Relaxed structures from a DFT study of Ni on Zr's site at the coherent twin boundary through the cations on (111) in ZrN (Fm-3m)

They can include metastable forms and reference structures, such as a clean host or a free molecule. Learned potentials proposed many of the starting structures, and made any amorphous part.

A guest at one site (N126NiZr125, net moment 1.7 μB), relaxed in r2SCAN:
252
Lattice="9.7285 0 0 -4.8643 8.4252 0 0 0 37.2119" pbc="T T T"
Zr 1.627 0.94 1.286
Zr 4.858 0.94 1.286
Zr 8.107 0.935 1.285
Zr -0.006 3.748 1.28
Zr 3.243 3.737 1.286
Zr 6.492 3.748 1.28
Zr -1.621 6.546 1.28
Zr 1.623 6.554 1.285
Zr 4.863 6.554 1.285
N 0.011 1.875 2.606
N 3.243 1.872 2.605
N 6.474 1.875 2.606
N -1.621 4.681 2.605
N 1.625 4.669 2.606
N 4.861 4.669 2.606
N -3.235 7.497 2.606
N -0.008 7.497 2.606
N 3.243 7.489 2.562
Zr 3.243 0.018 3.935
Zr 1.637 2.8 3.935
Zr 4.849 2.8 3.935
Zr 8.107 2.806 3.916
Zr 0.002 5.618 3.916
Zr 6.484 5.618 3.916
Zr 3.243 5.658 3.887
Zr 1.657 8.405 3.887
Zr 4.829 8.405 3.887
N 1.615 0.933 5.243
N 4.87 0.933 5.243
N 3.243 3.751 5.243
N 8.107 0.944 5.265
N 0.004 3.742 5.266
N 6.482 3.742 5.266
N 1.615 6.549 5.265
N 4.871 6.549 5.265
N -1.621 6.557 5.266
Ni 3.243 1.872 6.549
Zr 0.038 1.875 6.579
Zr 6.448 1.875 6.579
Zr 1.638 4.647 6.579
Zr 4.847 4.647 6.579
Zr -1.621 4.681 6.584
Zr -3.222 7.521 6.579
Zr -0.021 7.521 6.579
Zr 3.243 7.489 6.555
N 0.004 0.002 7.842
N 3.243 0.024 7.828
N 6.482 0.002 7.842
N 1.642 2.796 7.828
N 4.843 2.796 7.828
N 8.107 2.801 7.838
N 0.006 5.621 7.838
N 3.243 5.613 7.842
N 6.479 5.621 7.838
Zr 1.637 0.945 9.222
Zr 4.849 0.945 9.222
Zr 8.107 0.933 9.236
Zr 3.243 3.726 9.222
Zr 1.624 6.555 9.236
Zr 4.861 6.555 9.236
Zr -0.013 3.752 9.256
Zr 6.499 3.752 9.256
Zr -1.621 6.537 9.256
N 0.002 0.001 10.646
N 6.484 0.001 10.646
N -1.621 2.809 10.644
N 1.616 2.811 10.636
N 4.87 2.811 10.636
N -3.243 5.617 10.644
N 0 5.617 10.644
N 3.243 5.615 10.646
N -1.621 8.419 10.636
Zr 0.001 1.871 11.91
Zr 3.243 1.872 11.909
Zr 6.485 1.871 11.91
Zr -1.621 4.681 11.939
Zr 1.623 4.681 11.91
Zr 4.863 4.681 11.91
Zr -3.244 7.49 11.91
Zr 0.001 7.49 11.91
Zr 3.243 7.489 11.926
N 1.621 0.936 13.226
N 4.865 0.936 13.226
N 8.107 0.938 13.227
N 0.004 3.742 13.228
N 3.243 3.745 13.226
N 6.482 3.742 13.228
N -1.621 6.557 13.228
N 1.62 6.552 13.227
N 4.865 6.552 13.227
Zr 0.001 0.001 14.583
Zr 6.484 0.001 14.583
Zr 1.619 2.81 14.581
Zr 4.867 2.81 14.581
Zr 8.107 2.804 14.584
Zr 0.004 5.619 14.584
Zr 3.243 5.615 14.583
Zr 6.482 5.619 14.584
Zr -1.621 8.422 14.581
N 0.001 1.872 15.903
N 3.243 1.872 15.897
N 6.485 1.872 15.903
N -1.621 4.681 15.9
N 1.622 4.68 15.903
N 4.864 4.68 15.903
N -3.242 7.49 15.903
N -0.001 7.49 15.903
N 3.243 7.489 15.9
Zr 1.622 0.936 17.213
Zr 4.864 0.936 17.213
Zr 8.107 0.937 17.214
Zr 0.001 3.744 17.216
Zr 3.243 3.744 17.213
Zr 6.485 3.744 17.216
Zr -1.621 6.554 17.216
Zr 1.62 6.552 17.214
Zr 4.865 6.552 17.214
N -0.001 0 18.544
N 3.243 0.001 18.545
N 6.486 0 18.544
N -1.621 2.809 18.545
N 1.622 2.808 18.545
N 4.864 2.808 18.545
N -3.243 5.617 18.545
N 0 5.617 18.545
N 3.243 5.617 18.544
Zr 0 1.872 19.875
Zr 3.243 1.872 19.873
Zr 6.486 1.872 19.875
Zr -1.621 4.681 19.874
Zr 1.621 4.681 19.875
Zr 4.864 4.681 19.875
Zr -3.243 7.489 19.875
Zr 0 7.489 19.875
Zr 3.243 7.489 19.876
N 1.622 0.936 21.188
N 4.864 0.936 21.188
N 8.107 0.936 21.188
N 0 3.745 21.188
N 3.243 3.744 21.188
N 6.486 3.745 21.188
N -1.621 6.553 21.188
N 1.621 6.553 21.188
N 4.864 6.553 21.188
Zr -0.001 0 22.509
Zr 3.243 0.001 22.509
Zr 6.486 0 22.509
Zr -1.621 2.809 22.509
Zr 1.622 2.808 22.509
Zr 4.864 2.808 22.509
Zr -3.242 5.616 22.509
Zr -0.001 5.616 22.509
Zr 3.243 5.618 22.509
N 0.001 1.872 23.862
N 3.243 1.872 23.863
N 6.485 1.872 23.862
N -1.621 4.681 23.862
N 1.622 4.68 23.862
N 4.864 4.68 23.862
N -3.243 7.49 23.862
N 0 7.49 23.862
N 3.243 7.489 23.862
Zr 1.622 0.936 25.171
Zr 4.864 0.936 25.171
Zr 8.107 0.936 25.171
Zr -0.001 3.745 25.17
Zr 3.243 3.744 25.171
Zr 6.486 3.745 25.17
Zr -1.621 6.552 25.17
Zr 1.621 6.553 25.171
Zr 4.864 6.553 25.171
N 0 0 26.452
N 3.243 0 26.453
N 6.486 0 26.452
N -1.621 2.809 26.453
N 1.622 2.808 26.453
N 4.864 2.808 26.453
N -3.242 5.616 26.453
N -0.001 5.616 26.453
N 3.243 5.617 26.452
Zr 0 1.872 27.855
Zr 3.243 1.872 27.856
Zr 6.486 1.872 27.855
Zr -1.621 4.681 27.856
Zr 1.622 4.681 27.855
Zr 4.864 4.681 27.855
Zr -3.243 7.489 27.855
Zr 0 7.489 27.855
Zr 3.243 7.489 27.856
N -0.001 0 29.257
N 3.243 0 29.26
N 6.486 0 29.257
N -1.621 2.808 29.258
N 1.622 2.808 29.26
N 4.864 2.808 29.26
N -3.243 5.617 29.258
N 0 5.617 29.258
N 3.243 5.617 29.257
Zr 1.618 0.934 30.536
Zr 4.867 0.934 30.536
Zr 8.107 0.937 30.538
Zr 0.001 3.744 30.535
Zr 3.243 3.748 30.536
Zr 6.485 3.744 30.535
Zr -1.621 6.554 30.535
Zr 1.621 6.552 30.538
Zr 4.865 6.552 30.538
N 0.003 1.874 31.847
N 3.243 1.872 31.847
N 6.483 1.874 31.847
N 1.621 4.677 31.847
N 4.865 4.677 31.847
N -3.24 7.49 31.847
N -0.003 7.49 31.847
N 3.243 7.489 31.848
N -1.621 4.681 31.851
Zr 0 0 33.2
Zr 6.485 0 33.2
Zr 1.619 2.81 33.203
Zr 4.866 2.81 33.203
Zr 8.107 2.801 33.203
Zr 0.006 5.62 33.203
Zr 3.243 5.616 33.2
Zr 6.479 5.62 33.203
Zr -1.621 8.423 33.203
N 1.619 0.935 34.52
N 4.866 0.935 34.52
N 8.107 0.94 34.524
N -0.002 3.746 34.52
N 3.243 3.747 34.52
N 6.488 3.746 34.52
N -1.621 6.55 34.52
N 1.618 6.551 34.524
N 4.868 6.551 34.524
Zr 0.003 1.875 35.837
Zr 3.243 1.872 35.837
Zr 6.483 1.875 35.837
Zr -1.621 4.681 35.835
Zr 1.62 4.677 35.837
Zr 4.865 4.677 35.837
Zr -3.239 7.49 35.837
Zr -0.004 7.49 35.837
Zr 3.243 7.489 35.816
N 6.487 -0.001 37.161
N 9.728 -0.001 37.161
N 1.62 2.809 37.168
N 4.865 2.809 37.168
N 8.107 2.804 37.161
N 0.004 5.619 37.161
N 3.243 5.618 37.161
N 6.482 5.619 37.161
N -1.621 8.424 37.168

A guest at one site (N126NiZr125), relaxed in r2SCAN:
252
Lattice="9.7285 0 0 -4.8643 8.4252 0 0 0 37.2119" pbc="T T T"
Zr 0 3.789 1.222
Zr -1.583 6.531 1.222
Zr 1.583 6.531 1.222
Zr 1.595 0.921 1.317
Zr 4.864 0.933 1.274
Zr 8.133 0.921 1.317
Zr 3.24 3.746 1.274
Zr 6.489 3.746 1.274
Zr 4.864 6.583 1.317
N 0 1.936 2.516
N -3.188 7.457 2.516
N 3.188 7.457 2.516
N 3.243 1.872 2.59
N 6.486 1.872 2.59
N -1.635 4.673 2.596
N 1.635 4.673 2.596
N 4.864 4.681 2.59
N 0 7.505 2.596
Zr -1.58 2.763 3.882
Zr 1.58 2.763 3.882
Zr 4.864 2.808 3.916
Zr 0 5.617 3.884
Zr -3.262 5.675 3.882
Zr 3.262 5.675 3.882
Zr -1.682 8.412 3.882
Zr 1.682 8.412 3.882
Ni 0 0 4.721
N 4.864 0.935 5.245
N 0 3.737 5.248
N 3.242 3.745 5.245
N 6.487 3.745 5.245
N -1.628 6.557 5.248
N 1.628 6.557 5.248
N 1.687 0.974 5.268
N 8.041 0.974 5.268
N 4.864 6.477 5.268
Zr 0 1.868 6.561
Zr 3.244 1.873 6.608
Zr 6.485 1.873 6.608
Zr -1.624 4.679 6.552
Zr 1.624 4.679 6.552
Zr 4.864 4.679 6.608
Zr -3.247 7.491 6.561
Zr 0 7.492 6.552
Zr 3.247 7.491 6.561
N -1.615 2.805 7.834
N 1.615 2.805 7.834
N 4.864 2.808 7.838
N -3.242 5.624 7.834
N 0 5.617 7.829
N 3.242 5.624 7.834
N -1.627 8.421 7.834
N 1.627 8.421 7.834
N 0 0 7.872
Zr 1.619 0.935 9.247
Zr 4.864 0.93 9.243
Zr 8.109 0.935 9.247
Zr 0 3.749 9.241
Zr 3.237 3.748 9.243
Zr 6.491 3.748 9.243
Zr -1.617 6.55 9.241
Zr 1.617 6.55 9.241
Zr 4.864 6.555 9.247
N 3.242 0.003 10.645
N 6.486 0.003 10.645
N 1.624 2.807 10.645
N 4.864 2.808 10.644
N 8.105 2.807 10.645
N 0 5.617 10.642
N 3.246 5.616 10.645
N 6.483 5.616 10.645
N 0 0 10.651
Zr 0 1.874 11.932
Zr 3.243 1.872 11.935
Zr 6.486 1.872 11.935
Zr -1.62 4.681 11.932
Zr 1.62 4.681 11.932
Zr 4.864 4.681 11.935
Zr -3.241 7.488 11.932
Zr 0 7.488 11.932
Zr 3.241 7.488 11.932
N 1.621 0.936 13.235
N 4.864 0.935 13.233
N 8.107 0.936 13.235
N 0 3.744 13.235
N 3.242 3.745 13.233
N 6.487 3.745 13.233
N -1.622 6.553 13.235
N 1.622 6.553 13.235
N 4.864 6.553 13.235
Zr 0 0 14.586
Zr 3.243 0 14.586
Zr 6.485 0 14.586
Zr -1.622 2.809 14.586
Zr 1.622 2.809 14.586
Zr 4.864 2.808 14.585
Zr -3.243 5.616 14.586
Zr 0 5.617 14.584
Zr 3.243 5.616 14.586
N 0 1.873 15.908
N 3.243 1.872 15.909
N 6.486 1.872 15.909
N -1.621 4.681 15.908
N 1.621 4.681 15.908
N 4.864 4.681 15.909
N -3.242 7.489 15.908
N 0 7.488 15.908
N 3.242 7.489 15.908
Zr 1.621 0.936 17.22
Zr 4.864 0.937 17.221
Zr 8.107 0.936 17.22
Zr 0 3.744 17.222
Zr 3.243 3.744 17.221
Zr 6.485 3.744 17.221
Zr -1.622 6.553 17.222
Zr 1.622 6.553 17.222
Zr 4.864 6.553 17.22
N 0 0 18.549
N 3.243 0.001 18.549
N 6.486 0.001 18.549
N -1.622 2.808 18.549
N 1.622 2.808 18.549
N 4.864 2.808 18.549
N -3.243 5.616 18.549
N 0 5.617 18.547
N 3.243 5.616 18.549
Zr 0 1.873 19.876
Zr 3.243 1.872 19.876
Zr 6.486 1.872 19.876
Zr -1.62 4.681 19.876
Zr 1.62 4.681 19.876
Zr 4.864 4.681 19.876
Zr -3.243 7.489 19.876
Zr 0 7.488 19.876
Zr 3.243 7.489 19.876
N 1.621 0.936 21.188
N 4.864 0.936 21.188
N 8.108 0.936 21.188
N 0 3.744 21.19
N 3.243 3.745 21.188
N 6.486 3.745 21.188
N -1.622 6.553 21.19
N 1.622 6.553 21.19
N 4.864 6.554 21.188
Zr 0 0 22.512
Zr 3.243 0.001 22.511
Zr 6.485 0.001 22.511
Zr 1.623 2.808 22.511
Zr 4.864 2.808 22.513
Zr 8.106 2.808 22.511
Zr 0 5.617 22.51
Zr 3.244 5.616 22.511
Zr 6.485 5.616 22.511
N 0 1.873 23.861
N 3.242 1.872 23.862
N 6.486 1.872 23.862
N -1.621 4.681 23.861
N 1.621 4.681 23.861
N 4.864 4.681 23.862
N -3.243 7.489 23.861
N 0 7.489 23.861
N 3.243 7.489 23.861
Zr 1.622 0.936 25.167
Zr 4.864 0.937 25.166
Zr 8.107 0.936 25.167
Zr 0 3.745 25.167
Zr 3.243 3.744 25.166
Zr 6.485 3.744 25.166
Zr -1.621 6.553 25.167
Zr 1.621 6.553 25.167
Zr 4.864 6.553 25.167
N 0 0 26.448
N 3.242 -0.001 26.45
N 6.486 -0.001 26.45
N -1.621 2.808 26.45
N 1.621 2.808 26.45
N 4.864 2.808 26.452
N -3.243 5.617 26.45
N 0 5.617 26.451
N 3.243 5.617 26.45
Zr 0 1.872 27.852
Zr 3.243 1.873 27.852
Zr 6.485 1.873 27.852
Zr -1.622 4.68 27.852
Zr 1.622 4.68 27.852
Zr 4.864 4.68 27.852
Zr -3.243 7.489 27.852
Zr 0 7.49 27.852
Zr 3.243 7.489 27.852
N 0 0 29.251
N 3.242 0.002 29.254
N 6.487 0.002 29.254
N 1.622 2.807 29.254
N 4.864 2.808 29.256
N 8.106 2.807 29.254
N 0 5.617 29.256
N 3.245 5.617 29.254
N 6.484 5.617 29.254
Zr 1.62 0.936 30.529
Zr 4.864 0.935 30.531
Zr 8.108 0.936 30.529
Zr 0 3.745 30.523
Zr 3.242 3.745 30.531
Zr 6.487 3.745 30.531
Zr -1.621 6.553 30.523
Zr 1.621 6.553 30.523
Zr 4.864 6.554 30.529
N 0 1.876 31.84
N 3.245 1.873 31.836
N 6.484 1.873 31.836
N -1.623 4.68 31.839
N 1.623 4.68 31.839
N 4.864 4.679 31.836
N -3.239 7.487 31.84
N 0 7.491 31.839
N 3.239 7.487 31.84
Zr 0 0 33.2
Zr 3.239 0.006 33.195
Zr 6.489 0.006 33.195
Zr 1.625 2.802 33.195
Zr 4.864 2.808 33.194
Zr 8.104 2.802 33.195
Zr 0 5.617 33.182
Zr 3.25 5.617 33.195
Zr 6.479 5.617 33.195
N 1.621 0.936 34.518
N 4.864 0.934 34.508
N 8.108 0.936 34.518
N 0 3.741 34.503
N 3.241 3.746 34.508
N 6.488 3.746 34.508
N -1.624 6.555 34.503
N 1.624 6.555 34.503
N 4.864 6.554 34.518
Zr 0 1.874 35.821
Zr 3.246 1.874 35.826
Zr 6.482 1.874 35.826
Zr -1.617 4.683 35.816
Zr 1.617 4.683 35.816
Zr 4.864 4.677 35.826
Zr -3.241 7.488 35.821
Zr 0 7.484 35.816
Zr 3.241 7.488 35.821
N 0 5.617 37.093
N 0 0 37.157
N 3.232 0.005 37.157
N 6.497 0.005 37.157
N 1.62 2.796 37.157
N 4.864 2.808 37.162
N 8.108 2.796 37.157
N 3.253 5.624 37.157
N 6.476 5.624 37.157

A guest at one site (N126NiZr125, net moment 1.6 μB), relaxed in r2SCAN with forces of up to 0.19 eV/Å left:
252
Lattice="9.7285 0 0 -4.8643 8.4252 0 0 0 37.2119" pbc="T T T"
Ni 1.621 0.936 1.21
Zr 4.836 0.936 1.279
Zr 8.135 0.936 1.279
Zr 0.014 3.721 1.279
Zr 3.228 3.721 1.279
Zr 6.486 3.745 1.273
Zr -1.635 6.577 1.279
Zr 1.621 6.553 1.253
Zr 4.878 6.577 1.279
N 0.01 1.867 2.581
N 3.233 1.867 2.581
N 6.486 1.866 2.571
N -1.616 4.684 2.571
N 1.621 4.68 2.58
N 4.859 4.684 2.571
N -3.243 7.5 2.581
N -0.001 7.489 2.58
N 3.243 7.489 2.58
Zr 0.022 0.013 3.869
Zr 3.221 0.013 3.869
Zr 1.621 2.783 3.869
Zr 4.91 2.835 3.92
Zr 8.062 2.835 3.92
Zr 0.004 5.619 3.892
Zr 3.239 5.619 3.892
Zr 6.486 5.564 3.92
Zr 1.621 8.421 3.892
N 1.621 0.936 5.244
N 4.852 0.933 5.239
N 8.119 0.933 5.239
N 0.009 3.736 5.239
N 3.234 3.736 5.239
N -1.625 6.565 5.239
N 1.621 6.553 5.248
N 4.867 6.565 5.239
N 6.486 3.745 5.287
Zr 0.004 1.87 6.558
Zr 3.239 1.87 6.558
Zr 6.486 1.881 6.554
Zr -1.629 4.676 6.554
Zr 1.621 4.687 6.561
Zr 4.872 4.676 6.554
Zr -3.243 7.494 6.558
Zr 0.006 7.486 6.561
Zr 3.237 7.486 6.561
N -0.001 0 7.833
N 3.243 0 7.833
N 6.486 0.002 7.837
N -1.619 2.807 7.838
N 1.621 2.809 7.833
N 4.862 2.807 7.838
N -3.243 5.619 7.838
N -0.001 5.616 7.837
N 3.244 5.616 7.837
Zr 1.621 0.936 9.238
Zr 4.864 0.936 9.238
Zr 8.107 0.936 9.238
Zr 0 3.745 9.238
Zr 3.242 3.745 9.238
Zr 6.486 3.745 9.246
Zr -1.621 6.553 9.238
Zr 1.621 6.553 9.241
Zr 4.864 6.553 9.238
N 3.244 -0.001 10.642
N 6.486 0 10.642
N 9.727 -0.001 10.642
N -1.62 2.808 10.642
N 1.621 2.81 10.642
N 4.863 2.808 10.642
N -3.243 5.619 10.642
N 0 5.617 10.642
N 3.243 5.617 10.642
Zr 0 1.872 11.923
Zr 3.243 1.872 11.923
Zr 6.486 1.872 11.923
Zr -1.621 4.681 11.923
Zr 1.621 4.681 11.926
Zr 4.864 4.681 11.923
Zr -3.243 7.489 11.923
Zr 0 7.489 11.926
Zr 3.243 7.489 11.926
N 1.621 0.936 13.23
N 4.864 0.937 13.232
N 8.107 0.937 13.232
N -0.001 3.744 13.232
N 3.244 3.744 13.232
N 6.486 3.745 13.231
N -1.622 6.552 13.232
N 1.621 6.553 13.232
N 4.865 6.552 13.232
Zr 0 0 14.584
Zr 3.242 0 14.584
Zr -1.622 2.809 14.584
Zr 1.621 2.808 14.584
Zr 4.865 2.809 14.584
Zr -3.243 5.616 14.584
Zr 0.001 5.617 14.584
Zr 3.242 5.617 14.584
Zr 1.621 8.424 14.584
N 0 1.872 15.907
N 3.243 1.872 15.907
N 6.486 1.872 15.907
N -1.621 4.681 15.907
N 1.621 4.681 15.908
N 4.864 4.681 15.907
N -3.243 7.489 15.907
N 0 7.489 15.908
N 3.243 7.489 15.908
Zr 1.621 0.936 17.22
Zr 4.864 0.937 17.22
Zr 8.107 0.937 17.22
Zr 0 3.744 17.22
Zr 3.243 3.744 17.22
Zr 6.486 3.745 17.219
Zr -1.622 6.553 17.22
Zr 1.621 6.553 17.22
Zr 4.865 6.553 17.22
N 0 0 18.549
N 3.243 0 18.549
N 6.486 0 18.549
N -1.622 2.809 18.549
N 1.621 2.808 18.549
N 4.865 2.809 18.549
N -3.243 5.616 18.549
N 0 5.617 18.549
N 3.243 5.617 18.549
Zr 0 1.872 19.879
Zr 3.242 1.872 19.879
Zr 6.486 1.873 19.879
Zr -1.622 4.681 19.879
Zr 1.621 4.68 19.879
Zr 4.864 4.681 19.879
Zr -3.243 7.49 19.879
Zr -0.001 7.489 19.879
Zr 3.244 7.489 19.879
N 1.621 0.936 21.193
N 4.864 0.936 21.192
N 8.107 0.936 21.192
N 0 3.745 21.192
N 3.243 3.745 21.192
N 6.486 3.745 21.193
N -1.621 6.553 21.192
N 1.621 6.553 21.193
N 4.864 6.553 21.192
Zr 0 0 22.515
Zr 3.243 0 22.515
Zr 6.486 0.001 22.515
Zr -1.621 2.808 22.514
Zr 1.621 2.808 22.515
Zr 4.864 2.808 22.514
Zr -3.243 5.617 22.514
Zr -0.001 5.616 22.515
Zr 3.244 5.616 22.515
N 0 1.872 23.867
N 3.243 1.872 23.867
N 6.486 1.872 23.867
N -1.622 4.681 23.867
N 1.621 4.681 23.866
N 4.864 4.681 23.867
N -3.243 7.489 23.867
N 0 7.489 23.866
N 3.242 7.489 23.866
Zr 1.621 0.936 25.174
Zr 4.864 0.937 25.175
Zr 8.107 0.937 25.175
Zr 0 3.744 25.175
Zr 3.243 3.744 25.175
Zr 6.486 3.745 25.175
Zr -1.622 6.553 25.175
Zr 1.621 6.553 25.173
Zr 4.865 6.553 25.175
N 0 0 26.458
N 3.243 0 26.458
N -1.621 2.808 26.457
N 1.621 2.808 26.458
N 4.864 2.808 26.457
N -3.243 5.618 26.457
N 0.001 5.617 26.457
N 3.242 5.617 26.457
N 1.621 8.424 26.457
Zr 0 1.872 27.86
Zr 3.243 1.872 27.86
Zr 6.486 1.872 27.861
Zr -1.622 4.681 27.861
Zr 1.621 4.681 27.86
Zr 4.864 4.681 27.861
Zr -3.243 7.489 27.86
Zr 0 7.489 27.86
Zr 3.243 7.489 27.86
N 0 0 29.264
N 3.243 0 29.264
N 6.486 0.002 29.264
N -1.623 2.809 29.262
N 1.621 2.809 29.264
N 4.865 2.809 29.262
N -3.243 5.616 29.262
N -0.002 5.616 29.264
N 3.245 5.616 29.264
Zr 1.621 0.936 30.546
Zr 4.863 0.94 30.54
Zr 8.108 0.94 30.54
Zr -0.003 3.741 30.54
Zr 3.245 3.741 30.54
Zr 6.486 3.745 30.55
Zr -1.625 6.552 30.54
Zr 1.621 6.553 30.528
Zr 4.868 6.552 30.54
N 6.486 1.868 31.848
N -1.617 4.683 31.848
N 1.621 4.684 31.849
N 4.86 4.683 31.848
N 0.003 7.488 31.849
N 3.24 7.488 31.849
N -0.001 1.873 31.854
N 3.244 1.873 31.854
N -3.243 7.488 31.854
Zr 0.004 0.002 33.209
Zr 3.239 0.002 33.209
Zr 6.486 0.006 33.209
Zr -1.622 2.809 33.204
Zr 1.621 2.804 33.209
Zr 4.864 2.809 33.204
Zr -3.243 5.617 33.204
Zr -0.005 5.614 33.209
Zr 3.248 5.614 33.209
N 1.621 0.936 34.533
N 4.854 0.937 34.532
N 8.118 0.937 34.532
N 0.004 3.735 34.532
N 3.238 3.735 34.532
N 6.486 3.745 34.53
N -1.627 6.562 34.532
N 1.621 6.553 34.493
N 4.87 6.562 34.532
Zr 6.486 1.867 35.837
Zr -1.617 4.683 35.837
Zr 1.621 4.713 35.806
Zr 4.86 4.683 35.837
Zr 0.028 7.473 35.806
Zr 3.215 7.473 35.806
Zr 0.011 1.866 35.855
Zr 3.232 1.866 35.855
Zr -3.243 7.502 35.855
N 0.006 0.004 37.164
N 3.237 0.004 37.164
N 6.486 0.006 37.165
N -1.62 2.807 37.162
N 1.621 2.801 37.164
N 4.862 2.807 37.162
N -3.243 5.619 37.162
N -0.005 5.614 37.165
N 3.248 5.614 37.165
